DFT results

HgZn3Se4 [P-43m]; Stillinger-Weber (force field) (remark: without LO-TO splitting); highest zone-center phonon: 325 cm⁻¹
Ga2Sb [P6_3/mmc]; HSE06 (remark: without LO-TO splitting); highest zone-center phonon: 129 cm⁻¹